First-principles data

When a free-standing (100) film of 8 cation layers cut from tetragonal (P42/nmc) HfO2 (indexed on a 3.6 × 3.6 × 5.2 Å cell, at -3% biaxial strain, bare) is calculated with PBEsol on r2SCAN+rVV10 geometries (remark: not checked against measurements), the bulk energy change from the unstrained monoclinic (P21/c) phase to the parent crystal at the slab's strain is 196.1 meV per cation. We ran one-shot HSE06 on r2SCAN+rVV10 orbitals and geometries on a free-standing (111) film of 5 cation layers cut from cubic P-43m ZrO2 (at +1.5% biaxial strain, bare, held to its symmetry) (remark: not checked against measurements) and found that its bulk energy change from the unstrained monoclinic (P21/c) phase to the parent crystal at the slab's strain is 142.2 meV per cation.